First-principles data

Cl on O's site next to interstitial F in monoclinic ZrO2 [P21/c] (charge -1, spin 1/2, on the O site with 3 Zr at a mean 2.09 Å, about C1 symmetry, nucleus: Zr with 7 O at 2.06 to 2.28 Å, 3.16 Å from the atom with the most spin) was studied in HSE06 (remark: hardly checked against measurements for such a metal; the orbital term is left out, and may be large; the isotropic part lacks core polarization), where its Zr-91 spin-dipolar hyperfine constant A<sub>dip</sub> (A∥ = A<sub>iso</sub> + 2A_dip) equals -5.06 MHz.